DFT results

Calculations on orthorhombic KCuO$_2$(010) deposited on tetragonal KN$_3$(112) with r²SCAN+rVV10 with HSE06 band edges yield a VBO (KCuO$_2$ − KN$_3$) of -0.697 eV and a CBO (KCuO$_2$ − KN$_3$) of -3.27 eV.